First-principles data

monoclinic Pd2Zn3Al (space group #15) was studied in r2SCAN meta-GGA, where its formation energy equals -0.50 eV per atom.

Within r2SCAN+rVV10, monoclinic CsNa2Te2 (space group #11) is found to have an electrons per atom (filled shells, Cs 5p) of 6.0, a band centre from the Fermi level (filled shells, Cs 5p) of -9.67 eV, an electrons per atom (filled shells, Te 5s) of 1.8, a band centre from the Fermi level (filled shells, Te 5s) of -10.84 eV, an electrons per atom (filled shells, Te 5p) of 5.0 and a band centre from the Fermi level (filled shells, Te 5p) of -2.27 eV.

rhombohedral C12H18MoN6O3 (space group #148) was studied in r2SCAN+rVV10, where its mean Bader charge (Mo) equals 2.68 e, its mean Bader charge (C) equals 0.53 e, its mean Bader charge (O) equals -0.99 e, its mean Bader charge (N) equals -1.34 e and its mean Bader charge (H) equals 0.11 e.

tetragonal Sr2RhIr3Si4 (space group #115) was studied in r2SCAN meta-GGA, where its states at the Fermi level equals 0.42 per eV per atom.

cubic MgPdPtIn (space group #216) was studied in r2SCAN meta-GGA, where its colour CIELAB (L*) equals 80, its colour CIELAB (a*) equals 6, its colour CIELAB (b*) equals 25 and its colour CIELAB (C*) equals 26.

Within HSE06 hybrid DFT, rhombohedral Cu6MgS6 (space group #166) is found to have a computed band gap of 0.00 eV.

Within r2SCAN+U, triclinic Er5V2O12 (space group #2) is found to have a largest spin moment within a sphere without 4f moments of 0.40 μB.

Within r2SCAN+rVV10, orthorhombic C10H10BCl2F4Mo (space group #59) is found to have a formation energy of -0.68 eV per atom.